Simulation summary

optB88-vdW gives PtTe5 [Cmmm] a lowest optical phonon at the zone centre (negative if imaginary) of 35.90 cm⁻¹.